{"formula": "tetragonal (P42/nmc) Hf0.75Zr0.25O2 with Ba on 6.25% of the cation sites and compensating vacancies on 3.12% of the O sites", "case": "stress-free, one quasi-random Hf23Zr7Ba2O62 cell", "xc": "DFT-r2SCAN", "remark": "not checked against measurements; the tetragonal cell is distorted, and is tetragonal only on average", "orientationally averaged ε_∞": 4.71}
{"formula": "zinc selenide", "case": "tin replacing selenium (Sn_{Se}), neutral defect with 2 unpaired electrons", "xc": "DFT-r2SCAN", "remark": "rough, as its electronic state depends on the k-points; rough, as a distortion around the defect is nearly unstable", "Sn self-force constant along the softest principal axis [eV/Å²]": 4.1, "on-site IFC of Sn (intermediate axis) [eV/Å²]": 6.0, "Sn self-force constant along the stiffest principal axis [eV/Å²]": 9.1}
{"formula": "amorphous oxide of Ga and Zn in the atomic ratio 1:1", "case": "O atom (bonded to 1 Ga and 2 Zn; to 2 Ga and 2 Zn without the defect; 2.97 Å from the defect) at an O vacancy (charge 0; the missing O was bonded to 2 Ga and 1 Zn; nearest metals Zn at 1.5 Å, Ga at 1.6 Å, Ga at 2.5 Å, Zn at 3.0 Å and Ga at 3.3 Å)", "xc": "LAK on r²SCAN geometries", "remark": "such values missed their lab check; a learned potential made the glass", "¹⁷O C_Q [MHz]": -3.04}
{"formula": "clean wurtzite ZnO(10-10)", "case": "ordered monolayer of the thiol C7H8S (R-SH → RS* + H*, R = benzyl, H* on a surface anion), 2.39 × 10¹⁴ molecules/cm², 2 per cell", "xc": "rev-vdW-DF2", "remark": "this kind of calculation missed its lab check", "coating thickness t (highest atom of the surface before coating to highest atom of the monolayer, H ignored) [Å]": 4.3}
{"formula": "amorphous Ga2O3", "case": "O atom (bonded to 3 Ga; 2.45 Å from the defect) at an O vacancy (charge +2; the missing O was bonded to 3 Ga; nearest metals Ga at 1.8 Å, Ga at 2.1 Å, Ga at 2.4 Å, Ga at 2.8 Å and Ga at 3.3 Å)", "xc": "LAK on r²SCAN geometries", "remark": "such values missed their lab check; a learned potential made the glass; the structure isn't a minimum in HSE06; includes a lasting rearrangement of the glass", "¹⁷O C_Q [MHz]": 6.04}
{"formula": "amorphous In-Ga-Zn oxide (In:Ga:Zn = 1:1:2)", "case": "O atom (bonded to 1 In, 1 Ga and 2 Zn; to 1 In, 1 Ga and 1 Zn without the defect; 2.58 Å from the defect) at an O vacancy holding one H (charge -1; as H on metal; the missing O was bonded to 1 Ga and 2 Zn; nearest metals Zn at 1.6 Å, Ga at 1.7 Å, Zn at 2.1 Å, Zn at 3.2 Å and Ga at 3.3 Å)", "xc": "DFT-r2SCAN", "remark": "not checked against measurements; a learned potential made the glass; it may ionize in a larger cell; metals trap two of the electrons, and in HSE06 such forms are almost never as stable as charge +1; without the cell's charged background, about 0.2 eV higher per unit of positive charge; with the core hole its sign may differ", "O 1s binding energy shift in the initial-state approximation, relative to the O mean in the pristine film [eV]": -0.50, "change in the atom's initial-state O 1s binding energy on introducing the defect [eV]": -0.28}
{"formula": "polar orthorhombic (Pca21) HfO2 with Se on 3.12% of the anion sites", "case": "polarization flipped uniformly in a stress-free Hf32O62Se2 cell, Pbcm route with oxygen moving to the other side of the cation planes", "xc": "r²SCAN+rVV10", "remark": "this method missed its lab check; real films switch at far lower fields", "intrinsic E_c from the steepest slope of the path (forward) [MV/cm]": 13.0, "intrinsic coercive field for backward switching, from the steepest slope of the energy path [MV/cm]": 12.9}
{"formula": "amorphous oxide of Ga and Zn in the atomic ratio 1:2", "case": "Zn atom (bonded to 4 O; 3.97 Å from the defect) at interstitial H (charge -1; as H on metal; nearest metals Ga at 1.5 Å, Ga at 2.6 Å, Zn at 2.9 Å, Zn at 3.0 Å and Ga at 3.1 Å)", "xc": "DFT-r2SCAN", "remark": "not checked against measurements; a learned potential made the glass; usually not the lowest form at this charge; includes a lasting rearrangement of the glass; without the cell's charged background, about 0.2 eV higher per unit of positive charge; with the core hole its sign may differ", "Zn 1s binding energy shift in the initial-state approximation, relative to the Zn mean in the pristine film [eV]": -0.15, "change in the atom's initial-state Zn 1s binding energy on introducing the defect [eV]": 0.01}
{"formula": "near-interface Si dangling bond backed by three Si, SiO2 on Si(001), model 3", "case": "0.8 Å into the Si from interface 2, total charge 0, reaction: Si• + H2O → Si-OH + H", "xc": "DFT-r2SCAN", "remark": "one path at one site in one model; the bonds that change differ from those named; the released atom ends up bonded, not free; an end point may not be fully relaxed; the path dips below its end; the reactants have a lower arrangement; the products have a lower arrangement; only H's modes are counted; not checked against measurements", "vibrational zero-point term in the forward activation barrier for ¹H [eV]": -0.206, "ZPE correction to E_a,fwd with D in place of H [eV]": -0.146, "ΔZPE of the reverse barrier with hydrogen [eV]": -0.068, "ZPVE correction to the reverse reaction barrier with D [eV]": -0.048, "change in reaction energy due to zero-point energy, for hydrogen [eV]": -0.138, "ΔZPE of reaction for D [eV]": -0.097}
{"formula": "H-elimination step Mo((CH3)3CN)2(N(CH3)2)2* → Mo(CH3C(CH2)(CH3)N)((CH3)3CN)(N(CH3)2)2* + H* on an Mo(110) surface carrying 24.0 B atoms nm⁻²", "case": "1.75 nm² surface supercell", "xc": "harmonic transition-state theory on RPBE//rev-vdW-DF2", "remark": "the barrier may be far too high, as the path may not begin at the reactant's lowest pose; the search may have missed a lower arrangement of the layer; may be too fast, as any rise to the separated fragments isn't counted", "log10 k_fwd (s⁻¹) at 200 °C": -14.8, "log10 k_fwd (s⁻¹) at 300 °C": -10.3, "log10 k_fwd (s⁻¹) at 400 °C": -7.1, "log10 of the reactive sticking coefficient at 300 °C": -32.1}
{"formula": "vacancy-compensated La-doped Pca2₁ HfO2, La on 6.25% of cation sites and vacancies on 1.56% of O sites", "case": "(001)-oriented film at +3% epitaxial strain, biaxial, one Hf30La2O63 special quasirandom structure, uniform switching through the Pbcm phase, oxygen ions passing through the cation planes", "xc": "r²SCAN+rVV10", "remark": "this method missed its lab check; real films switch at far lower fields", "intrinsic E_c from the steepest slope of the path (forward) [MV/cm]": 16.4, "intrinsic coercive field for backward switching, from the steepest slope of the energy path [MV/cm]": 16.2}
{"formula": "hydroxylated monoclinic ZrO2(-111) surface (4.5 bridging OH/nm²)", "case": "C atom (bonded to 3 H and N; C-N 1.45 Å) of intact adsorbed Zr(NEtMe)4, adsorbate coverage of 0.75 per nm²", "xc": "r²SCAN ΔSCF on r²SCAN+rVV10 geometries", "remark": "its lab check passed, but had no case like this; a bond of the surface opens", "C 1s core-level binding energy (CLBE, from the surface's pre-adsorption vacuum level, aligned to one measured peak) [eV]": 290.43}
{"formula": "zinc-blende GaAs", "sg": "F-43m", "case": "Ga on As's site next to N on As's site, charge -1, spin 1/2, about C1 symmetry, nucleus: Ga with 4 Ga at 2.38 to 2.50 Å, part of the defect and with the most spin", "xc": "r²SCAN on HSE06 geometries", "remark": "the isotropic part lacks core polarization; in a test radical the isotropic part was over 25% off the all-electron value", "A_iso(⁶⁹Ga) [MHz]": -87.4, "⁶⁹Ga anisotropic hyperfine parameter b (A∥ = a + 2b) [MHz]": 78.2}
{"formula": "reactant complex of the gas-phase ligand exchange NbH3Cp2 + AlCl3 → NbH2Cp2Cl + AlHCl2", "case": "multiplicity: singlet", "xc": "PW6B95-D3(BJ)//ωB97X-D3(BJ)", "remark": "not checked against measurements", "298 K enthalpy referenced to the isolated reactants [kJ/mol]": -139.0}
{"formula": "the aqueous cleavage of the Si-O bond of Si(OH)3-OGa(OH)2(H2O) (a cluster model of a silicate of Ga) by water (helped by H3PO4)", "case": "3 further explicit waters, etchant at 1 mol/L, associative path", "xc": "ωB97M-V/C-PCM//B3LYP-D4", "remark": "this method missed its lab check; B3LYP-D4 and ωB97M-V disagree, so the saddle may be misplaced; the metal has fewer neighbors than in many solids, so may react far more easily than its film; the metal may hold too few waters; forms with a further bridge, which can be much lower, were left out", "Gibbs free energy barrier at 25 °C (largest rise from the reactants or any preceding minimum) [kJ/mol]": 62.7, "log10 k (Eyring, per bond, k in s⁻¹, 25 °C, 1 M etchant)": 1.8}
{"formula": "silicon", "sg": "Fd-3m, cubic", "case": "Ta dopant on the Si lattice site at the Shockley partial with 30° between its line and Burgers vector, Burgers vector 1/6⟨112⟩, line along ⟨110⟩, glide plane (111), core structure: glide set, with its core atoms paired along the line, one defect per 15.4 Å of line", "xc": "dielectric-dependent r²SCAN hybrid on r²SCAN geometries", "remark": "the same calculation in r2SCAN missed its lab check", "defect–dislocation binding energy at midgap E_F, q = +1 at the core and q = 0 in the bulk, positive for attraction [eV]": 1.19}